Calculated properties

amorphous SiO₂ bearing 4.1 OH groups per square nanometer, Si atom (in SiH; bonded to H, and to 3 O of the surface) of the adsorbed product of the step O-H* + (O)2SiHCl* → (O)3SiH* + HCl (earlier: SiHCl3 binds at O-H and loses Cl as HCl, then the grafted group loses Cl as HCl to another O-H), at a coverage of 0.69/nm² by r2SCAN ΔSCF on r2SCAN+rVV10 geometries (remark: not checked against measurements; one small patch, and a learned potential made the glass; the surface is metastable, as it has a lower form; the product may have lower forms) → Si 2p3/2 core-level binding energy shift ΔE_B referenced to Si coordinated by H and 3 Cl in the free SiHCl₃ molecule -0.82 eV, initial-state part of the Si 2p3/2 shift (relative to Si bonded to H and 3 Cl in gaseous SiHCl3) -0.58 eV, final-state (screening) part of the Si 2p3/2 shift (relative to Si bonded to H and 3 Cl in gaseous SiHCl3) -0.24 eV